At the r²SCAN+U level, forsterite (Mg₂SiO₄) shows a calculated smallest direct band-gap energy E_g,dir of 5.66 eV. Measurements on it find a band gap of 8.8 eV (forsterite). According to the study of a defect (r²SCAN, against HSE06's band edges, with one trapped carrier's self-interaction removed), Al-site Cd (Cd_Al) in CaAl₂O₄-II has a defect formation energy for a midgap Fermi level, minimized over the allowed atomic chemical potentials of 1.56 eV. According to HSE06 hybrid DFT, InSiTe3 (space group R-3) has a calculated energy gap of 1.33 eV. According to r2SCAN meta-GGA, the Mg₁₆CdAl₁₂(100) surface (space group I4̄3m) has a surface energy per unit area of 0.74 J m⁻².